Computed values

NaAgGa2Se4 in I-4
functional: r²SCANh
calculated VBM–CBM gap: 2.12 eV

CuPt-ordered InGaSb2 in R3m, (11-20) surface, 6.7 Å film
functional: DFT (LDA)
ionization potential: 4.81 eV

Pd4SiP in Fddd, Ge substituting for Si, 1 in 4
functional: DFT-PBEsol
substitutional energy: 0.62 eV

SrRu2BGe2 in P4/mmm
functional: revTPSS
near-Fermi-level density of states (DOS, window half-width ≈ 0.4 eV): 0.400 states/eV per atom

Hf1 Ni1 Sc1(001) surface in Pnma, #62, 3.8 Å film
functional: mBEEF
near-Fermi-level density of states (DOS, window half-width ≈ 0.2 eV): 1.352 states/eV per atom

Al2 Ga1 P2 Sb1 in I$\bar{4}$m2, #119, In atom occupying a Ga lattice site, 1 in 5
functional: TASK
calculated largest eigenvalue gap in the neighborhood of the Fermi level: 1.865 eV
calculated energy separation between the highest filled and lowest empty states: 1.865 eV

YRu4P2 in P42/mnm, (001) surface, 5.6 Å film
functional: DFT-PBEsol
calculated VBM–CBM gap: 0.00 eV

Cr1 Se4 Te2 W2 in P3m1, #156, neutral Te on the W site (site 2 of 2), 36-atom cell, from the pure elements
functional: rVV10
remark: doubtful: the cell isn't fully relaxed
E$_{f}$: 4.49 eV

Au1 Ga1 Zn2(110) surface in P4/mmm, #123, 12.3 Å film
functional: r²SCAN+SOC
electron work function: 4.36 eV

I1 O4 Rb1(001) surface in I4$_{1}$/a, #88, 12.9 Å film
functional: DFT-r2SCAN
surface energy σ: 0.18 J m⁻²

phi-AgIn2 in I4/mcm, Hg substituting for In, 1 in 16
functional: DFT-PBEsol
substitutional energy: 0.12 eV

Rh2Cu2Zn3 in R-3m
functional: DFT-PBEsol
bulk modulus K: 172 GPa

Ge2 Ru3 V2 in R3m, #160
functional: HISS
calculated direct band gap: 1.680 eV

Ge1 La5 Rh2 in Fmmm, #69, neutral La on the Rh site, 32-atom cell
functional: BEEF-vdW
near-Fermi-level density of states (DOS, window half-width ≈ 0.4 eV): 1.054 states/eV per atom

ordered Hg$_{0.5}$Zn$_{0.5}$S(010) surface in Pna2$_{1}$, #33, 11.9 Å film
functional: DFT-r2SCAN
ionization potential: 6.08 eV

Te2 V3 in I4/mmm, #139
functional: rVV10
near-Fermi-level density of states (DOS, window half-width ≈ 0.2 eV): 0.803 states/eV per atom
polycrystalline shear modulus in the Voigt-Reuss-Hill approximation: 25.92 GPa
VRH-averaged elastic modulus E: 67.77 GPa
elastic tensor component C$_{11}$: 155.4 GPa
elastic tensor component C$_{12}$: 68.34 GPa
elastic tensor component C$_{13}$: 19.28 GPa

Te6 Zr5 in P$\bar{3}$m1, #164, Ti atom occupying a Zr lattice site (site 4 of 4), 1 in 15
functional: DFT-PBEsol
near-Fermi-level density of states (DOS, window half-width ≈ 0.4 eV): 0.606 states/eV per atom

K1 Na2 O3 P1 S1 in Cm, #8, neutral K-site vacancy, 32-atom cell, from the pure elements
functional: DFT-r2SCAN
E$_{f}$: 4.15 eV

YLu3S3O4 in Amm2
functional: DFT-r2SCAN
volume per atom: 16.2 Å³ per atom

Br2 Ca1 Hg1(11$\bar{2}$0) surface in R$\bar{3}$m, #166, 10.4 Å film
functional: optB88-vdW
electron affinity (EA): 2.66 eV

Sc4PdCu2Ga in R-3m, neutral Ga-on-Sc antisite (8-fold site), 32-atom cell, from the pure elements
functional: DFT-HSE06
remark: doubtful: it includes the strain energy of another functional's geometry
E$_{f}$: 0.75 eV

Ir2Co3 in I4/mmm, (110) surface, 7.5 Å film
functional: DFT-HSE06
remark: doubtful
electron work function: 4.77 eV

ordered In$_{0.875}$Al$_{0.125}$P$_{0.5}$As$_{0.5}$ in Cm, #8, Sb atom occupying a P lattice site (site 2 of 4), 1 in 12
functional: DFT-r2SCAN
substitutional energy: 0.54 eV

Hf2Pd2Cu2InGa in P-4m2, neutral Hf vacancy (14-fold site), 32-atom cell, from the pure elements
functional: PET-OMat-S (machine-learned potential)
E$_{f}$: 1.69 eV

Ag2 Cu1 In4(001) surface in C2/m, #12, 16.2 Å film
functional: DFT-PBEsol
near-Fermi-level density of states (DOS, window half-width ≈ 0.2 eV): 0.436 states/eV per atom

ordered LaPd$_{2}$As$_{1.5}$P$_{0.5}$ in P$\bar{4}$m2, #115, neutral Pd-site vacancy (site 2 of 3), 40-atom cell
functional: DFT-PBEsol
near-Fermi-level density of states (DOS, window half-width ≈ 0.4 eV): 0.386 states/eV per atom

CaPt7Bi2P2 in I4/mmm, Ni substituting for Pt (12-fold site), 1 in 14
functional: DFT-r2SCAN
near-Fermi-level density of states (DOS, window half-width ≈ 0.4 eV): 0.373 states/eV per atom

SrInP in P3m1
functional: DFT-r2SCAN
cell length a: 4.182 Å
cell parameter along the c axis: 5.679 Å

Cu2 Se3 Si1 in Imm2, #44, As atom occupying a Se lattice site (next to 3 Cu and 1 Si), 1 in 15
functional: PET-OMat-S (machine-learned potential)
substitutional energy: 0.98 eV

In1 O8 V2 Y1(100) surface in I$\bar{4}$m2, #119, 10.5 Å film
functional: HISS
remark: doubtful: it includes the strain energy of another functional's geometry
surface energy σ: 0.55 J m⁻²

Ni3 V1 in Pmmn, #59
functional: LDA (VWN)
near-Fermi-level density of states (DOS, window half-width ≈ 0.2 eV): 0.838 states/eV per atom

Ir7Rh3 in C2/m
functional: MACE-MPA-0 (machine-learned potential)
lowest q = 0 optical phonon frequency ν$_{opt}$ (minus sign if imaginary): 111.1 cm^-1